Calculated properties

According to CCSD(T)//ωB97X-D3(BJ), the breakup of a free Ge(NH2) molecule into atomic germanium and NH2⁻ on electron capture (remark: not checked against measurements; an atom's spin-orbit lowering may be too small) has a thermochemical threshold at 0 K of 2.89 eV.

At the B2GP-PLYP-D3(BJ)//ωB97X-D3(BJ) level, the RhI2 + O⁻ channel of DEA to gaseous RhOI2 (remark: not checked against measurements; a ground state's spin is unsure) shows a thermochemical threshold at 0 K of 2.97 eV.

At the PBE0-D3(BJ)//ωB97X-D3(BJ) level, dissociative electron attachment to gas-phase Cr(OH)2 forming OH⁻ and Cr(OH) (remark: not checked against measurements) shows a thermochemical threshold at 0 K of 2.40 eV.

According to CCSD(T)//ωB97X-D3(BJ), the gas-phase dissociative ionization e⁻ + Zn(vinyl)2 → Zn(vinyl) + C2H3⁺ + 2 e⁻ (remark: not checked against measurements) has a thermochemical threshold at 0 K of 12.25 eV.

At the r2SCAN-D4//ωB97X-D3(BJ) level, the gas-phase dissociative electron attachment e⁻ + TiPhCl3 → TiPhCl2 + Cl⁻ (remark: not checked against measurements) shows a thermochemical threshold at 0 K of 0.88 eV.

According to PBE0-D3(BJ)//ωB97X-D3(BJ), the gas-phase ion-pair formation e⁻ + PH2(iPr) → PH2⁻ + iPr⁺ + e⁻ (remark: not checked against measurements) has a thermochemical threshold at 0 K of 8.93 eV.

At the CCSD(T)//ωB97X-D3(BJ) level, the gas-phase dissociative ionization e⁻ + Si(NHMe) → Si + NHMe⁺ (rearranged) + 2 e⁻ (remark: not checked against measurements) shows a thermochemical threshold at 0 K of 10.11 eV.

At the CCSD(T)//ωB97X-D3(BJ) level, the gas-phase ion-pair dissociation e⁻ + ZnI2 → ZnI⁺ + I⁻ + e⁻ (remark: not checked against measurements) shows a thermochemical threshold at 0 K of 8.53 eV.